Computed values

| Compound | Symmetry | Case | Method | Remark | Result |
|---|---|---|---|---|---|
| Fm-3m SrF2(110) on P4mm BaTiO3(110) | - | - | r2SCAN+rVV10 with HSE06 band edges | - | VBO (SrF$_2$ relative to BaTiO$_3$) -3.11 eV; CBO (SrF$_2$ relative to BaTiO$_3$) 2.68 eV |
| monoclinic MoO$_2$(10$\bar{1}$) on orthorhombic TaVO$_5$(100) | - | - | r2SCAN+rVV10 with HSE06 band edges | this method failed a lab check: a barrier's change between two metals on one substrate | φ$_{Bn}$ 0.412 eV; φ$_{Bp}$ 3.09 eV |
| cubic CoAl$_2$O$_4$(100)/tetragonal Sr$_3$Ti$_2$O$_7$(001) stack | - | - | r2SCAN+rVV10 with HSE06 band edges | - | VBO (CoAl$_2$O$_4$ relative to Sr$_3$Ti$_2$O$_7$) 0.110 eV; CBO (CoAl$_2$O$_4$ relative to Sr$_3$Ti$_2$O$_7$) 1.75 eV |
| monoclinic Y$_2$SiO$_5$(11$\bar{1}$) covered by bcc Mo(110) | - | - | r2SCAN+rVV10 | this method failed a lab check: work of separation | separation work 1.41 J/m² |
| MgNi$_2$O$_3$ | Immm, No. 71 | - | r2SCAN+rVV10 | the crystal is unstable | exothermicity of the reaction with Mg(s) 3.66 eV per Mg atom |
| chalcopyrite MgSnAs$_2$ | - | - | r²SCAN | - | volume 27.6 Å3/atom |
| Ir$_3$Cd on amorphous HfO$_2$ | - | - | r²SCAN | a learned potential made the glass | workfunction of the detached gate metal 4.17 eV; unrelaxed work of separation 1.39 J/m² |
| fcc Pt(100) on cubic KNiF$_3$(100) | - | - | r2SCAN+rVV10 with HSE06 band edges | this method failed a lab check: a barrier's change between two metals on one substrate | φ$_{Bn}$ 3.57 eV; φ$_{Bp}$ 2.67 eV |
| tetragonal BaCu$_2$O$_2$(112) covered by β-FeSi$_2$(110) | - | - | r2SCAN+rVV10 | - | separation work 2.38 J/m²; closest atomic contact across the interface 1.64 angstrom; interface dipole 0.893 eV |
| SrBi2Nb2O9 | Cmc21 | (100) surface | r²SCAN | - | specific surface energy 0.79 J/m² |
| SnSe(100) [Pnma]/rhombohedral KPrS$_2$(10$\bar{1}$4) stack, fit 2 | - | - | r2SCAN+rVV10 with HSE06 band edges | 4f levels left out | VBO (SnSe relative to KPrS$_2$) 1.22 eV; CBO (SnSe relative to KPrS$_2$) -0.874 eV |
| Ti$_6$SiC$_4$ | Cmcm, No. 63 | - | r²SCAN | - | magnetization M 0.00 μB/atom |